formula & space group & functional & remark & energy difference ΔE with respect to the C2/m arrangement having 71% dissimilar-atom pairs [meV atom⁻¹] \\
\hline
yttrium scandium indium nitride YScInN3 & Imm2, orthorhombic & rSCAN & doubtful: it includes the strain energy of another functional's geometry & -13.95 \\